First-principles data

InN (P63mc) with S on 6.25% of the N sites (2.0×10²¹ cm⁻³), periodic array of neutral dopants, at the undoped r2SCAN lattice, no spin-orbit coupling / DFT-r2SCAN (remark: the same calculation in HSE06 missed its lab check) / optical gap widening in a charged cell of the undoped host with as many extra electrons and a uniform positive background: 2.300 eV / m*$_{e}$,opt of the undoped host at matched carrier density with jellium compensation: 0.577 mₑ / unscreened plasma frequency of the undoped host with the same number of electrons in a jellium background: 2.19 eV
the gas-phase ligand exchange Mo(N(CH3)2)4 + SiH2I2 → Mo(N(CH3)2)3I + SiH2IN(CH3)2 / PBE0-D3(BJ)//ωB97X-D3(BJ) (remark: not checked against measurements) / 298 K reaction enthalpy: -65.8 kJ/mol
V_N near the Si$_{3}$N$_{4}$/Al$_{0.25}$Ga$_{0.75}$N interface on the polar faces of Al$_{0.25}$Ga$_{0.75}$N, 5.5 Å into the amorphous Si3N4 from interface 1, the metal face, (0001), of Al0.25Ga0.75N against Si3N4, at a site bonded to 3 Si, Fermi level at the VBM of Al0.25Ga0.75N, against N2 molecules / HISS (remark: one site in one model; the defect moves or rebonds away from this site; not checked against measurements) / E^f (q = +1): -0.52 eV / E^f (q = 0): 3.21 eV / E^f (q = -1): 5.48 eV
TiCpCl3 adsorbed on Al-terminated Al3Ti(110) precovered with 17.1 H per nm², 1.4 nm² cell / r2SCAN+rVV10//rev-vdW-DF2 (remark: the same calculation in rev-vdW-DF2 missed its lab check on clean surfaces; the layer rearranges into a higher form than its reference, and a lower one may exist; may include the slab's own magnetism; the search may have missed a lower arrangement of the layer) / adsorption energy difference from the bare surface (positive if weaker): -0.39 eV
hydroxylated monoclinic HfO$_{2}$(-111) surface with terminal and bridging OH densities of 2.3 and 2.3 nm⁻², respectively, reaction O-H* + ZrCp(NMe2)3 → O-Zr(C5H5)(NMe2)2* + HNMe2 (first ligand exchange), lateral cell area of 1.31 nm² / r2SCAN+rVV10 (remark: this method missed its lab check on barriers; no saddle was found; the barrier from the intact adsorbed state is unknown) / activation barrier relative to the start of the reaction pathway: 0.00 eV
GeS$_{2}$ in the amorphous state, reaction Ge-S + H2 → Ge-H + H-S of one molecule with one Ge-S bond, one scissile bond of 2.25 Å selected for a low-lying transition state, with 4 S around the target Ge and 2 Ge around the leaving S, whose other bond is at 104° to it / transition-state theory on r2SCAN+rVV10 (remark: not checked against measurements; a learned potential made the glass; other bonds change too; the highest of 2 saddles; the molecule is no longer intact at the start; rough, as the saddle's unstable mode wasn't resolved; a higher saddle may lie on the way; no tunnelling or back reaction) / common logarithm of the preexponential factor A in s⁻¹ (T = 25 °C, zero-point contribution included): 8.7 / decadic logarithm of the rate coefficient in s⁻¹ for a molecule in the site neighbouring the bond at 400 °C: 2.7 / common logarithm of the preexponential factor A in s⁻¹ (T = 400 °C, zero-point contribution included): 8.7 / decadic logarithm of the rate coefficient in s⁻¹ for a molecule in the site neighbouring the bond at 900 °C: 5.2 / common logarithm of the preexponential factor A in s⁻¹ (T = 900 °C, zero-point contribution included): 8.6
the aqueous oxidation of the Ge-Si bond of Ge(OH)-Si at a corner of a ten-atom cage cut from silicon and capped with H, as on a (111) face, with Si elsewhere (a cluster model of SiGe) by H2O2, 3 further explicit waters, etchant at 1 mol/L, an alternative to the lowest path found, multistep oxidation / r2SCAN-D4/SMD//B3LYP-D4 (remark: this method missed its lab check; ωB97M-V's barriers for Ge and SiGe are far above those from measured etch rates) / free energy of activation ΔG$_{act}$ (25 °C, max. rise from reactants or any prior minimum): 57.6 kJ/mol
Ti$_{5}$Si$_{3}$ (pentatitanium trisilicide) (space group P6$_{3}$/mcm, no. 193), Mn$_{5}$Si$_{3}$-type phase, stretched in the [0001] direction under uniaxial stress conditions / DFT-r2SCAN (remark: run without spin, though a magnetic state lies lower at the highest stress; past the first instability in r2SCAN) / elastic strain energy per atom under a tensile strain of 25%: 436.9 meV/atom / elastic strain energy per atom under a tensile strain of 27.5%: 491.9 meV/atom